{"compound": "reaction Al(CH3CH(CH2)CH3)2(dmap)* → Al(CH3CH(CH2)CH3)(dmap)* + CH3CH(CH2)CH3* on Al-terminated θ-CuAl2(001)", "system": "dmap: 1-dimethylamino-2-propoxide", "method": "harmonic transition-state theory on r²SCAN+rVV10//rev-vdW-DF2", "remark": "the same calculation in rev-vdW-DF2 missed its lab check on barriers", "200 °C forward rate constant, log10(k/s⁻¹)": 4.1, "300 °C forward rate constant, log10(k/s⁻¹)": 5.6, "400 °C forward rate constant, log10(k/s⁻¹)": 6.7, "log10 of the reverse reaction rate per site in s⁻¹ at unit coverages and 300 °C": 1.9, "log10 of the reaction probability per gas-surface collision at 300 °C": 0.0}
{"compound": "wurtzite AlN with Sr on 12.5% of the cation sites and Ge on 12.5% of the cation sites", "system": "stress-free, one quasi-random Al36Sr6Ge6N48 cell, single domain", "method": "r2SCAN", "remark": "not checked against measurements", "piezoelectric constant e33 [C/m²]": 1.10, "piezoelectric constant e31 [C/m²]": -0.41, "piezoelectric constant e15 [C/m²]": -0.35, "effective piezoelectric stress coefficient e31,f of a clamped film [C/m²]": -0.76}